Calculated properties

| Compound | Space group | Method | Net magnetic moment [μB/atom] |
|---|---|---|---|
| Mg6SbPN2 | R32, No. 155 | r2SCAN | 0.00 |